DFT results

Within PET-MAD-S 1.6 (machine-learned potential), the (101̄0) surface of Sc₄Rh₂AuCu in No. 166 (4.0 Å thick film) is found to have a surface energy of 1.6 J/m2.